Simulation summary

crystal & system & theory & remark & solute binding energy at the most stable site relative to a substitutional site in bulk NiSi$_2$, negative if bound [eV] \\
\hline
Cl substituting for Ni at the coincidence interface of Si-terminated NiSi2(111) with O-terminated α-quartz SiO2(0001) & solute coverage 1 atom per 0.88 nm², 7:4 coincidence cell, 19.1° rotation, SiO$_2$ strained 2.4% and 2.4% & r²SCAN & not checked against measurements; an idealized interface, with no sites tried inside the SiO2; the partner has distorted; the solute relaxes over 1 Å off that site & -6.00 \\